DFT results

Compound & Symmetry & System & Method & Remark & ¹³⁹La isotropic hyperfine coupling constant [MHz] & Lanthanum-139 axial hyperfine parameter b (with A∥ = a + 2b) [MHz] \\
\hline
hexagonal La$_{2}$O$_{3}$ & P-3m1, No. 164 & silicon replacing lanthanum next to nitrogen replacing oxygen (Si$_{La}$–N$_{O}$), charge -1, spin 1/2, on the O site with 4 La at a mean 2.39 Å, about C1 symmetry, nucleus: La with 7 O at 2.32 to 2.79 Å, 3.86 Å from the atom with the most spin & DD-PBE0 on HSE06 geometries & this charge is never the stable one; the cell is far too small for this state; the isotropic part lacks core polarization & 22.5 & -0.35 \\